Calculated properties

r²SCAN predicts that In1 Rh1 Y2 (P4/mmm) has a ρλ along the worst axis of 33.4 ×10⁻¹⁶ Ω m².
HSE06 gives B1 H1 O9 P2 Rb1 V1 (P21/c) a largest unsigned sphere-projected magnetic moment among vanadium sites of 1.54 Bohr magnetons.
r²SCAN predicts that Ag1 Cu7 (C2/m) has a dNN(Cu–Cu) of 2.50 Å and a shortest Cu–Ag bond length of 2.61 Å.
r²SCAN gives Be3 Ru2 (P4/mbm) a formation energy of -0.42 eV/atom.
r2SCAN+rVV10 predicts that Cd1 Cl5 Li1 Tl2 (Cmc21) has an energy above the convex hull of 21 meV per atom, an E_coh of 3.07 eV/atom, a density of 5.03 g cm⁻³ and a SOC-corrected formation energy of -1.447 eV/atom.
r2SCAN+rVV10 gives Ag3Ru(NH3)6(CN)6·2H2O (P-1) an E_VBM − E_VBM(opposite spin) of 0.08 eV and an opposite-spin CBM relative to the overall CBM of 2.23 eV.
r²SCAN predicts that Hf1 Ir4 Sn6 (I-42m) has an average volume per atom of 21.0 Å³/atom.
r2SCAN+U predicts that Mg2 Mn2 O9 Ta2 (P-3c1) has a conduction-band density-of-states effective mass of 1.6 m_0, a conduction band effective density of states Nc at 300 K of 5.1e+19 cm^-3, a gap to the next-higher conduction band in the same spin channel of 0.16 eV, a hole mass of 6.5 m_0, a m*_DOS,h of 7.3 m_0 and a VB effective density of states at 300 K of 4.9e+20 cm^-3.